Compound	Symmetry	Functional	Result
KTh2V3O12	C2/c, monoclinic	r2SCAN	electron effective mass along a direction 32° from the reciprocal axis c* 9.2 m_e; effective mass mn* for electrons 11° away from [10−1] 19 m_e; electron effective mass along the b axis 27 m_e
grandidierite MgAl3SiO6(BO3)	-	r2SCAN	conduction-band effective mass 0.51 m_e